Computed values

With LAK on r2SCAN geometries, we obtain for an O atom (bonded to 2 In and 1 Zn; 1.73 Å from the defect) at interstitial H (charge -1; as a hydroxyl; nearest metals Zn at 2.5 Å, In at 2.8 Å, In at 3.0 Å, In at 3.1 Å and Zn at 3.2 Å) in amorphous In-Ga-Zn oxide (In:Ga:Zn = 2:1:2) (remark: such values missed their lab check; a learned potential made the glass; metals trap two of the electrons, and in HSE06 such forms are almost never as stable as charge +1) a quadrupole coupling C_Q of ¹⁷O of 2.79 MHz.

With HSE06 on r2SCAN geometries, we obtain for an O atom (bonded to 2 Ga and 1 Zn; 3.60 Å from the defect) at interstitial H (charge -1; as H on metal; nearest metals Ga at 1.6 Å, Zn at 2.0 Å, Ga at 3.1 Å, Zn at 3.1 Å and Zn at 3.2 Å) in Ga-Zn-O in the amorphous phase (Ga:Zn at. ratio 5:1) (remark: such values missed their lab check; a learned potential made the glass; usually not the lowest form at this charge; includes a lasting rearrangement of the glass) a quadrupole coupling C_Q of ¹⁷O of 5.40 MHz.

With HSE06 on r2SCAN geometries, we obtain for an O atom (neighbours Ga at 1.86 Å (which has 4 O), Ga at 1.91 Å (5 O), In at 2.14 Å (6 O); 3.73 Å from the defect) at an O vacancy (charge +2; the missing O was bonded to 1 In and 2 Ga; nearest metals Ga at 2.5 Å, In at 2.7 Å, In at 3.4 Å, Ga at 3.6 Å and Ga at 3.7 Å) in In-Ga-O in the amorphous phase (In:Ga at. ratio 1:5) (remark: such values missed their lab check; a learned potential made the glass; includes a lasting rearrangement of the glass) a quadrupole coupling C_Q of ¹⁷O of 4.80 MHz and a field-gradient asymmetry η of 0.23.

With r2SCAN, we obtain for an O atom (bonded to 2 In and 1 Ga; 2.82 Å from the defect) at an O vacancy holding one H (charge -1; as H on metal; the missing O was bonded to 3 Ga; nearest metals Ga at 1.7 Å, Ga at 1.7 Å, Ga at 1.7 Å, Ga at 3.5 Å and Ga at 3.7 Å) in amorphous multicomponent oxide with In, Ga and Zn cations in a mole ratio of 1:4:1 (remark: such values missed their lab check; a learned potential made the glass; metals trap two of the electrons, and in HSE06 such forms are almost never as stable as charge +1) a quadrupole coupling C_Q of ¹⁷O of 5.13 MHz and a field-gradient asymmetry η of 0.62.

With r2SCAN, we obtain for an O atom (bonded to 4 Zn at 1.95 to 2.08 Å) (the lower in coupling of 2 such) in Ga-Zn-O in the amorphous phase (Ga:Zn at. ratio 1:5) (defect-free, quenched sample 4) (remark: such values missed their lab check; a learned potential made the glass) a quadrupole coupling C_Q of ¹⁷O of -1.54 MHz and a field-gradient asymmetry η of 0.70.

Calculations on an O atom (bonded to 2 In and 2 Zn at 2.08 to 2.36 Å) in In-Zn-O in the amorphous phase (In:Zn at. ratio 5:1) (defect-free, quenched sample 3) with HSE06 on r2SCAN geometries (remark: such values missed their lab check; a learned potential made the glass) yield a quadrupole coupling C_Q of ¹⁷O of -3.11 MHz.

With r2SCAN, we obtain for an O atom (bonded to 1 In, 1 Ga and 1 Zn; 3.81 Å from the defect) at interstitial H (charge -1; as a hydroxyl; nearest metals In at 2.4 Å, Zn at 2.4 Å, In at 2.5 Å, Ga at 2.6 Å and In at 3.1 Å) in amorphous multicomponent oxide with In, Ga and Zn cations in a mole ratio of 3:2:1 (remark: such values missed their lab check; a learned potential made the glass; metals trap two of the electrons, and in HSE06 such forms are almost never as stable as charge +1) a quadrupole coupling C_Q of ¹⁷O of 5.33 MHz and a field-gradient asymmetry η of 0.26.

Calculations on an O atom (bonded to 1 In, 1 Ga and 2 Zn; 3.37 Å from the defect) at interstitial H (charge +1; as a hydroxyl; nearest metals Ga at 2.4 Å, Zn at 2.6 Å, Zn at 2.6 Å, Ga at 2.8 Å and Zn at 3.1 Å) in amorphous multicomponent oxide with In, Ga and Zn cations in a mole ratio of 1:3:6 with LAK on r2SCAN geometries (remark: such values missed their lab check; a learned potential made the glass) yield a quadrupole coupling C_Q of ¹⁷O of 1.65 MHz.

With HSE06 on r2SCAN geometries, we obtain for an O atom (bonded to 1 In and 2 Zn; to 1 In and 3 Zn without the defect; 2.99 Å from the defect) at two interstitial H from a split H2 (charge 0; as one H on metal and a hydroxyl; the metals nearest to either H are Zn at 1.6 Å, Zn at 1.7 Å, In at 2.6 Å, Zn at 2.6 Å and In at 2.6 Å) in In-Zn-O in the amorphous phase (In:Zn at. ratio 2:1) (remark: such values missed their lab check; a learned potential made the glass) a quadrupole coupling C_Q of ¹⁷O of 4.22 MHz.

Calculations on an O atom (bonded to 3 In and 1 Ga; 2.62 Å from the defect) at an O vacancy holding two H (charge +2; as one H on metal and a hydroxyl; the missing O was bonded to 3 In and 1 Ga; nearest metals In at 2.1 Å, Ga at 2.2 Å, In at 2.2 Å, In at 2.5 Å and In at 3.4 Å) in In-Ga-O in the amorphous phase (In:Ga at. ratio 3:1) with r2SCAN (remark: such values missed their lab check; a learned potential made the glass) yield a quadrupole coupling C_Q of ¹⁷O of -2.35 MHz and a field-gradient asymmetry η of 0.60.

With LAK on r2SCAN geometries, we obtain for an O atom (bonded to 3 In and 1 Ga; 3.60 Å from the defect) at interstitial H (charge +1; as a hydroxyl; nearest metals Ga at 2.5 Å, In at 2.7 Å, In at 2.9 Å, Zn at 3.1 Å and Ga at 3.1 Å) in amorphous multicomponent oxide with In, Ga and Zn cations in a mole ratio of 2:3:1 (remark: such values missed their lab check; a learned potential made the glass) a quadrupole coupling C_Q of ¹⁷O of -3.18 MHz.

With r2SCAN, we obtain for an O atom (bonded to 3 In; 2.86 Å from the defect) at an O vacancy (charge +2; the missing O was bonded to 3 In and 1 Ga; nearest metals In at 2.4 Å, In at 2.5 Å, Ga at 2.6 Å, In at 2.8 Å and Zn at 3.4 Å) in amorphous multicomponent oxide with In, Ga and Zn cations in a mole ratio of 5:1:6 (remark: such values missed their lab check; a learned potential made the glass) a quadrupole coupling C_Q of ¹⁷O of 5.36 MHz and a field-gradient asymmetry η of 0.49.

With r2SCAN, we obtain for an O atom (bonded to 1 In and 2 Ga at 1.82 to 2.52 Å) in In-Ga-O in the amorphous phase (In:Ga at. ratio 1:2) (defect-free, quenched sample 7) (remark: such values missed their lab check; a learned potential made the glass) a quadrupole coupling C_Q of ¹⁷O of -4.59 MHz and a field-gradient asymmetry η of 0.82.

Calculations on an O atom (bonded to 2 Ga and 1 Zn; 3.11 Å from the defect) at an O vacancy holding one H (charge -1; as H on metal; the missing O was bonded to 1 In, 1 Ga and 1 Zn; nearest metals Ga at 1.6 Å, In at 1.9 Å, Zn at 1.9 Å, Ga at 3.2 Å and In at 3.5 Å) in amorphous InGaZnO4 (cooled at 3 K/ps) with r2SCAN (remark: such values missed their lab check; a learned potential made the glass; metals trap two of the electrons, and in HSE06 such forms are almost never as stable as charge +1; includes a lasting rearrangement of the glass; the sign means little, as η is near 1) yield a quadrupole coupling C_Q of ¹⁷O of -4.98 MHz and a field-gradient asymmetry η of 0.94.

With HSE06 on r2SCAN geometries, we obtain for an O atom (bonded to 2 Ga and 1 Zn; 3.89 Å from the defect) at interstitial H (charge -1; as a hydroxyl; nearest metals Ga at 2.5 Å, Ga at 2.7 Å, Ga at 3.1 Å, Ga at 3.3 Å and Ga at 3.3 Å) in amorphous Ga-Zn oxide (Ga:Zn = 2:1) (remark: such values missed their lab check; a learned potential made the glass; metals trap two of the electrons; includes a lasting rearrangement of the glass) a quadrupole coupling C_Q of ¹⁷O of 5.29 MHz.

Calculations on an O atom (bonded to 2 In and 1 Zn; to 3 In and 1 Zn without the defect; 1.43 Å from the defect) at interstitial H (charge -1; as a hydroxyl; nearest metals Zn at 2.5 Å, In at 2.5 Å, In at 2.7 Å, In at 2.8 Å and In at 3.0 Å) in amorphous multicomponent oxide with In, Ga and Zn cations in a mole ratio of 4:1:1 with r2SCAN (remark: such values missed their lab check; a learned potential made the glass; metals trap two of the electrons, and in HSE06 such forms are almost never as stable as charge +1; includes a lasting rearrangement of the glass) yield a quadrupole coupling C_Q of ¹⁷O of 3.91 MHz and a field-gradient asymmetry η of 0.59.

With r2SCAN, we obtain for an O atom (bonded to 4 In at 2.10 to 2.33 Å) (the higher in coupling of 2 such) in amorphous In2O3 (defect-free, quenched sample 5) (remark: such values missed their lab check; a learned potential made the glass) a quadrupole coupling C_Q of ¹⁷O of 1.89 MHz and a field-gradient asymmetry η of 0.32.

With HSE06 on r2SCAN geometries, we obtain for an O atom (bonded to 3 In and 1 Zn; 3.13 Å from the defect) at an O vacancy holding one H (charge +1; as H on metal; the missing O was bonded to 2 In and 1 Ga; nearest metals Ga at 2.0 Å, In at 2.3 Å, In at 2.7 Å, Zn at 3.7 Å and Ga at 3.8 Å) in amorphous multicomponent oxide with In, Ga and Zn cations in a mole ratio of 10:1:1 (remark: such values missed their lab check; a learned potential made the glass; the sign means little, as η is near 1) a quadrupole coupling C_Q of ¹⁷O of -2.88 MHz.

Calculations on an O atom (bonded to 2 In, 1 Ga and 1 Zn; 2.54 Å from the defect) at an O vacancy with one H 2.2 Å away (charge -1; as H on metal; the missing O was bonded to 2 In and 1 Zn; the metals nearest to the vacant site are In at 1.6 Å, Zn at 1.7 Å, In at 2.4 Å, Ga at 3.3 Å and In at 3.5 Å) in amorphous multicomponent oxide with In, Ga and Zn cations in a mole ratio of 3:1:1 with LAK on r2SCAN geometries (remark: such values missed their lab check; a learned potential made the glass; it may ionize in a larger cell; metals trap two of the electrons, and in HSE06 such forms are almost never as stable as charge +1) yield a quadrupole coupling C_Q of ¹⁷O of -3.30 MHz.

With r2SCAN, we obtain for an O atom (bonded to 2 In and 1 Ga at 1.86 to 2.11 Å) in In-Ga-O in the amorphous phase (In:Ga at. ratio 2:1) (defect-free, quenched sample 8) (remark: such values missed their lab check; a learned potential made the glass) a quadrupole coupling C_Q of ¹⁷O of 3.57 MHz and a field-gradient asymmetry η of 0.33.

With HSE06 on r2SCAN geometries, we obtain for an O atom (of a hydroxyl; neighbours Zn at 2.03 Å (which has 5 O), In at 2.23 Å (5 O); H at 0.977 Å; 0.98 Å from the defect) at two interstitial H from a split H2 (charge 0; as one H on metal and a hydroxyl; the metals nearest to either H are Zn at 1.6 Å, Zn at 1.7 Å, Zn at 2.5 Å, Zn at 2.5 Å and In at 2.7 Å) in In-Zn-O in the amorphous phase (In:Zn at. ratio 1:3) (remark: such values missed their lab check; a learned potential made the glass; includes a lasting rearrangement of the glass) a quadrupole coupling C_Q of ¹⁷O of -5.89 MHz and a field-gradient asymmetry η of 0.33.

Calculations on an O atom (bonded to 1 Ga and 2 Zn; 2.88 Å from the defect) at interstitial H (charge -1; as a hydroxyl; nearest metals Ga at 2.4 Å, Ga at 2.6 Å, Zn at 2.6 Å, Zn at 2.8 Å and Zn at 3.0 Å) in amorphous Ga-Zn oxide (Ga:Zn = 1:2) with r2SCAN (remark: such values missed their lab check; a learned potential made the glass; metals trap two of the electrons, and in HSE06 such forms are almost never as stable as charge +1) yield a quadrupole coupling C_Q of ¹⁷O of 5.02 MHz and a field-gradient asymmetry η of 0.85.

Calculations on an O atom (bonded to 3 Ga; 2.08 Å from the defect) at an O vacancy with one H 2.1 Å away (charge -1; as H on metal; the missing O was bonded to 3 Ga; the metals nearest to the vacant site are Ga at 1.4 Å, Ga at 1.6 Å, Ga at 2.2 Å, Ga at 3.2 Å and Ga at 3.6 Å) in Ga2O3 in the amorphous phase with LAK on r2SCAN geometries (remark: such values missed their lab check; a learned potential made the glass; metals trap two of the electrons) yield a quadrupole coupling C_Q of ¹⁷O of 6.09 MHz.

Calculations on an O atom (bonded to 2 In and 2 Zn; 2.61 Å from the defect) at an O vacancy with one H 3.4 Å away (charge -1; as H on metal; the missing O was bonded to 3 In and 1 Zn; the metals nearest to the vacant site are Zn at 1.6 Å, In at 1.9 Å, In at 1.9 Å, In at 2.8 Å and In at 3.4 Å) in amorphous In-Zn oxide (In:Zn = 1:1) with LAK on r2SCAN geometries (remark: such values missed their lab check; a learned potential made the glass; it may ionize in a larger cell; metals trap two of the electrons, and in HSE06 such forms are almost never as stable as charge +1; the sign means little, as η is near 1) yield a quadrupole coupling C_Q of ¹⁷O of -2.75 MHz.